Calculated properties

When Pt2CuAu (R-3m) is calculated with r²SCAN, the interband contribution to ε2 at 3 eV is 9.5 and the interband contribution to ε2 at 5 eV is 4.9.